Computed values

Q: What does transition-state theory on rev-vdW-DF2//r2SCAN+rVV10 give for H2 adsorbed on a full inhibitor layer of butyl(dimethylamino)dimethylsilane (bound by SiMe2(nBu)(NMe2) → SiC8H20N* + ½ H2; 1.3 per nm²) on pristine Cu(111) (1.48 nm² cell) (remark: r2SCAN+rVV10 missed its lab check on layers' densities and losses)?
A: The 150 °C rate constant for desorption as the intact molecule, as log10(k/s⁻¹) is 12.6, the 250 °C rate constant for desorption as the intact molecule, as log10(k/s⁻¹) is 12.7, the 350 °C rate constant for desorption as the intact molecule, as log10(k/s⁻¹) is 12.7 and the 450 °C rate constant for desorption as the intact molecule, as log10(k/s⁻¹) is 12.6.

Task: estimate the transition-state theory on optB88-vdW//r2SCAN+rVV10 result for H2 adsorbed on a full inhibitor layer of (dimethylamino)dimethyl(octyl)silane (bound by SiMe2(nOct)(NMe2) + H* → SiC10H23* + C2H7N; 0.7 per nm²) on methylated amorphous SiO2 with 2.8 Si-CH3/nm² and 1.4 OH/nm² (model of SiOCH) (1.45 nm² cell) (remark: r2SCAN+rVV10 missed its lab check on layers' densities and losses; one patch of a glass that a learned potential made; the slab may have a lower form).
Answer: 150 °C rate constant for desorption as the intact molecule, as log10(k/s⁻¹) 12.5, 250 °C rate constant for desorption as the intact molecule, as log10(k/s⁻¹) 12.6, 350 °C rate constant for desorption as the intact molecule, as log10(k/s⁻¹) 12.6 and 450 °C rate constant for desorption as the intact molecule, as log10(k/s⁻¹) 12.6

Task: estimate the transition-state theory on optB88-vdW//r2SCAN+rVV10 result for SiH3(NSi2H6) adsorbed on a full inhibitor layer of butanethiol (bound by BuSH → C4H9S* + ½ H2; 5.6 per nm²) on clean (100) surface of TiN (1.78 nm² cell) (remark: not checked against measurements; the reference layer relaxed to a lower form; with estimated vibrations).
Answer: 150 °C rate constant for desorption as the intact molecule, as log10(k/s⁻¹) 11.9 and 250 °C rate constant for desorption as the intact molecule, as log10(k/s⁻¹) 12.7

Q: What does transition-state theory on rev-vdW-DF2//r2SCAN+rVV10 give for HfCl4 adsorbed on a full inhibitor layer of acetylacetone (enol) (bound by Hacac + OH* → C5H7O2* + H2O; 3.0 per nm²), less one molecule per cell, on hydroxylated (-111) surface of monoclinic ZrO2, with 4.5 bridging OH groups per nm² (1.33 nm² cell) (remark: not checked against measurements; the reference layer relaxed to a lower form; with estimated vibrations)?
A: The 150 °C rate constant for desorption as the intact molecule, as log10(k/s⁻¹) is -0.2, the 250 °C rate constant for desorption as the intact molecule, as log10(k/s⁻¹) is 3.5 and the 350 °C rate constant for desorption as the intact molecule, as log10(k/s⁻¹) is 6.0.

Q: What does transition-state theory on HSE06-D3(BJ)//r2SCAN+rVV10 give for H2 adsorbed on amorphous Si3N4 with 4.3 NH2 and 4.3 NH per nm², carrying the product of N-H* + MoO2(acac)2 → N-MoO2(acac)* + Hacac (2.33 nm² cell) (remark: not checked against measurements; one patch of a glass that a learned potential made; the precursor's own reaction is doubtful; the reference surface relaxed to a lower form; the slab has a lower form)?
A: The 150 °C rate constant for desorption as the intact molecule, as log10(k/s⁻¹) is 12.5, the 250 °C rate constant for desorption as the intact molecule, as log10(k/s⁻¹) is 12.5, the 350 °C rate constant for desorption as the intact molecule, as log10(k/s⁻¹) is 12.5 and the 450 °C rate constant for desorption as the intact molecule, as log10(k/s⁻¹) is 12.4.

Task: estimate the transition-state theory on rev-vdW-DF2//r2SCAN+rVV10 result for tricarbonyl(trimethylenemethane)ruthenium adsorbed on a full inhibitor layer of butanal (bound by butanal → C4H7O* + ½ H2; 4.0 per nm²), less one molecule per cell, on pristine W(110) (1.48 nm² cell) (remark: not checked against measurements; it binds more strongly between the inhibitors; with estimated vibrations).
Answer: 150 °C rate constant for desorption as the intact molecule, as log10(k/s⁻¹) 8.9, 250 °C rate constant for desorption as the intact molecule, as log10(k/s⁻¹) 11.1 and 350 °C rate constant for desorption as the intact molecule, as log10(k/s⁻¹) 12.5

Task: estimate the transition-state theory on rev-vdW-DF2//r2SCAN+rVV10 result for MoO2Cl2 adsorbed on a full inhibitor layer of (dimethylamino)dimethyl(octyl)silane (bound by SiMe2(nOct)(NMe2) + H* → SiC10H23* + C2H7N; 2.7 per nm²) on a-Al2O3 with an OH site density of 7.2 sites/nm² (1.11 nm² cell) (remark: not checked against measurements; one patch of a glass that a learned potential made; the slab has a lower form; with estimated vibrations).
Answer: 250 °C rate constant for desorption as the intact molecule, as log10(k/s⁻¹) 12.2

Task: estimate the transition-state theory on rev-vdW-DF2//r2SCAN+rVV10 result for MoCl5 adsorbed on a full inhibitor layer of bis(dimethylamino)dimethylsilane (bound by SiMe2(NMe2)2 + H* → SiC4H12N* + C2H7N; 1.7 per nm²), less one molecule per cell, on a-HfO2 with an OH site density of 6.7 sites/nm² (1.19 nm² cell) (remark: not checked against measurements; its electronic state is in doubt; one patch of a glass that a learned potential made; with estimated vibrations).
Answer: 250 °C rate constant for desorption as the intact molecule, as log10(k/s⁻¹) 12.5

Task: estimate the transition-state theory on optB88-vdW//r2SCAN+rVV10 result for (tert-butylimido)tris(dimethylamido)tantalum adsorbed on a full inhibitor layer of (dimethylamino)trimethylsilane (bound by SiMe3(NMe2) → SiC5H14N* + ½ H2; 1.9 per nm²) on bare Ru(0001) (1.57 nm² cell) (remark: not checked against measurements; with estimated vibrations).
Answer: 150 °C rate constant for desorption as the intact molecule, as log10(k/s⁻¹) 9.6, 250 °C rate constant for desorption as the intact molecule, as log10(k/s⁻¹) 11.6 and 350 °C rate constant for desorption as the intact molecule, as log10(k/s⁻¹) 12.9

Q: What does transition-state theory on optB88-vdW//r2SCAN+rVV10 give for tricarbonyl(trimethylenemethane)ruthenium adsorbed on (0001) face of 4H-SiC with a single hydrogen atom on every outermost silicon (0.98 nm² cell) (remark: not checked against measurements; on the hexagonally stacked one of this polytype's two terraces)?
A: The 150 °C rate constant for desorption as the intact molecule, as log10(k/s⁻¹) is 12.6.

Q: What does transition-state theory on rev-vdW-DF2//r2SCAN+rVV10 give for tricarbonyl(trimethylenemethane)ruthenium adsorbed on a full inhibitor layer of (dimethylamino)trimethylsilane (bound by SiMe3(NMe2) → SiC3H9* + C2H6N*; 1.1 per nm²) on Mo(110), with half a layer of O in threefold hollows (2×1) (1.82 nm² cell) (remark: not checked against measurements; with estimated vibrations)?
A: The 150 °C rate constant for desorption as the intact molecule, as log10(k/s⁻¹) is 12.3.

Task: estimate the transition-state theory on HSE06-D3(BJ)//r2SCAN+rVV10 result for (tert-butyl)phosphine adsorbed on Si0.5Ge0.5(100)-(2×1), with one H on each dimer atom (1.22 nm² cell) (remark: not checked against measurements; one random arrangement of the alloy).
Answer: 150 °C rate constant for desorption as the intact molecule, as log10(k/s⁻¹) 11.6, 250 °C rate constant for desorption as the intact molecule, as log10(k/s⁻¹) 12.5 and 350 °C rate constant for desorption as the intact molecule, as log10(k/s⁻¹) 13.1

Q: What does transition-state theory on optB88-vdW//r2SCAN+rVV10 give for tetrakis(dimethylamido)hafnium adsorbed on a full inhibitor layer of butanal (bound by butanal → C4H7O* + ½ H2; 6.1 per nm²), less one molecule per cell, on bare Co(0001) (1.47 nm² cell) (remark: not checked against measurements; the reference layer relaxed to a lower form; with estimated vibrations)?
A: The 150 °C rate constant for desorption as the intact molecule, as log10(k/s⁻¹) is 10.3, the 250 °C rate constant for desorption as the intact molecule, as log10(k/s⁻¹) is 12.0 and the 350 °C rate constant for desorption as the intact molecule, as log10(k/s⁻¹) is 13.1.

Task: estimate the transition-state theory on HSE06-D3(BJ)//r2SCAN+rVV10 result for H2O adsorbed on a full inhibitor layer of 3-hexyne (bound by hexyne + H* → C6H11*; 2.7 per nm²) on amorphous WO3 surface bearing 4.1 OH groups per square nanometer, a model of the native oxide on W metal (1.46 nm² cell) (remark: r2SCAN+rVV10 missed its lab check on layers' densities and losses; one patch of a glass that a learned potential made).
Answer: 150 °C rate constant for desorption as the intact molecule, as log10(k/s⁻¹) 12.9